Simulation summary

According to DFT-r2SCAN, the (130) surface of F6Hg2Pb in Cmce (remark: perhaps lowered by a distortion) has a surface energy per unit area of 0.31 J m⁻².

According to DFT-r2SCAN, CuPtTa in Pnma has a crystallographic density Dx of 16.37 g/cm3, a cohesive energy Ec of 6.17 eV atom⁻¹ and a DOS at EF of 0.652 per eV per atom.

According to DFT-r2SCAN, AlHf2O3 in P21/c has a crystallographic density Dx of 8.71 g/cm3, an energy relative to competing phases of 201 meV per atom, a cohesive energy Ec of 6.92 eV atom⁻¹ and a DOS at EF of 0.22 per eV per atom.

According to DFT-r2SCAN, KYGe2 in Cmcm (no spin) has a mean atomic volume of 28.5 A^3/atom.

At the DFT-r2SCAN level, AuO2PSr3 in Pmm2 shows a magnetization M of 0.00 Bohr magnetons per atom.

At the DFT-r2SCAN level, In2O7Tc2 in Fd-3m shows an energy gain of the lowest magnetic state found (collinear or noncollinear) over the trial's own order of 0.0 meV per magnetic atom, an energy lowering due to spin noncollinearity with the structure frozen of 0.0 meV per magnetic atom, a noncollinear (NCL) energy gain ΔE vs. the lowest collinear (CL) state of 0.0 meV per magnetic atom, an energy lowering from the most stable planar or collinear to a non-coplanar spin structure of 0.0 meV per magnetic atom, an energy gain of the most stable spin configuration, collinear or otherwise, over ferromagnetic alignment of 17 meV per magnetic atom and a net magnetization after relaxing the spin orientations of 0.00 T.

At the r2SCAN+DMFT at 600 K with a fixed double counting, paramagnetic level, Be3Mn5Si7 in Fmm2 (double counting: fixed, bands: r2scan, kelvin: 600) shows a charge gap of the paramagnetic DMFT solution of 0.0 eV, a m*/m_band (DMFT) of 1.36, a coefficient of the T-linear electronic heat capacity per formula unit in DMFT of 25.0 mJ/(mol K²), a maximum single-axis long-lived local moment of the paramagnetic phase from DMFT of 0.31 Bohr magnetons and a largest instantaneous local magnetic moment along one axis from DMFT of 1.71 Bohr magnetons.

According to PET-MAD, harmonic, on a structure that the potential relaxed and DFT didn't, Ga2SiTe5 in Cmc21 has a lowest zone-center optical phonon frequency (MLIP, imaginary shown as negative) of 35 cm^-1, a highest zone-centre mode wavenumber from an ML force field neglecting LO/TO splitting of 373 cm^-1, a lowest cell-doubling zone-boundary phonon frequency (MLIP, imaginary modes shown as negative) of 19 cm^-1, an imaginary soft-mode frequency from an ML potential (most negative value, 0 if none) of 0 cm^-1, a highest phonon wavenumber calculated with a machine-learning force field of 386 cm^-1 and a ⟨ωph⟩ (ML potential) of 140 cm^-1.

According to r2SCAN+rVV10, BrInPb3Se3 in Pm-3m has a crystallographic density Dx of 7.48 g/cm3, an energy relative to competing phases of 155 meV per atom, a cohesive energy Ec of 3.24 eV atom⁻¹ and a DOS at EF of 0.31 per eV per atom.

According to DFT-r2SCAN, InMoO3 in P-1 has a calculated minimum direct band gap of 1.11 eV.

At the DFT-r2SCAN level, FeIrMn in Imm2 shows an energy lowering from the most stable collinear to a spiral spin structure of 0.0 meV per magnetic atom, a magnitude of the spin-spiral wave vector q of 0 ° per nm, a spin-spiral turn angle between the closest neighbors that turn, measured from collinear alignment of 0.00 deg and a proportion of the spin-twist energy penalty cancelled by competing interactions of 5 %.

At the DFT-r2SCAN level, CoMo2Ni3Si3 in Pnma shows a formation energy per atom of -0.42 eV atom⁻¹.

At the DFT-r2SCAN level, ScTeI7 in P-1 shows a formation energy per atom of -0.72 eV atom⁻¹.

At the DFT-r2SCAN level, CFe2GaY in Cmcm shows a calculated band-gap energy of 0.00 eV.

According to DFT-HSE06, Ba3Ta4ReO15 in P4/mbm has a crystallographic density Dx of 8.23 g/cm3 and an energy relative to competing phases of 38 meV per atom.

According to DFT-r2SCAN, As4BaGa2La2 in R-3m has a formation energy per atom of -1.14 eV atom⁻¹.

At the DFT-PBEsol level, COsTa in P3 shows a formation energy per atom of -0.31 eV atom⁻¹.

According to DFT-r2SCAN, Ti4O in Cmce has a mean atomic volume of 14.4 A^3/atom.

At the r2SCAN+rVV10 level, HfSe3Ti in Pbcn shows a formation energy per atom of -1.44 eV atom⁻¹.

At the r2SCAN+rVV10 level, PtS4Sc2 in R-3m shows a mean atomic volume of 20.2 A^3/atom.

At the DFT-r2SCAN level, Sc2Se5Sr2 in P-1 shows a formation energy per atom of -2.10 eV atom⁻¹.

According to r2SCAN+U, CuAlCrO4 in C2/c has a magnetization M of 0.29 Bohr magnetons per atom.

At the DFT-r2SCAN level, Ca4O5Ti in R-3m shows a mean atomic volume of 12.9 A^3/atom.

At the DFT-r2SCAN level, the (112) surface of Cr2GeInTi4 in P-4m2 shows a surface energy per unit area of 1.70 J m⁻².